low-density non-crystalline InGaZnO4 (mass density 5.24 g/cm³), Ga atom (neighbours O at 1.75, 1.80 and 1.80 Å; nearest metal Zn at 2.78 Å; 2.29 Å from the defect) at an O vacancy (charge +2; the missing O was bonded to 2 Ga and 1 Zn; nearest metals Ga at 2.3 Å, Ga at 2.8 Å, Zn at 3.4 Å and In at 4.0 Å) by LAK ΔSCF on r2SCAN geometries (remark: not checked against measurements; a learned potential made the glass; without the cell's charged background, about 0.2 eV higher per unit of positive charge) => Ga 2p core-level binding energy shift relative to the Ga average in the defect-free film 0.92 eV